{"formula": "free (HO)₃Si-OCH₃", "xc": "MP2 (Psi4)", "Si–O BDE [eV]": 5.667, "ΔE for the reaction with a CF radical [eV]": -3.440}
{"formula": "free F₃Si-OSiF₃", "xc": "OrbMol (a learned potential, on PBE0 structures)", "Si–O BDE [eV]": 6.451, "F-atom reaction energy [eV]": -0.360}
{"formula": "free HF₂Si-OSiF₃", "xc": "OrbMol (a learned potential, on PBE0 structures)", "Si–O BDE [eV]": 6.415, "F-atom reaction energy [eV]": -0.378}